Simulation summary

With BEEF-vdW, we obtain for LiScZr2O6 (space group Pmn21) (compare: mixture) a BEEF-vdW formation energy of -3.268 eV per atom, a formation energy uncertainty from the BEEF-vdW ensemble of 0.297 eV per atom, a spread in the energy relative to the mixture of competing phases of 24 meV per atom and an ensemble probability of stability against decomposition into its competing phases of 32 %.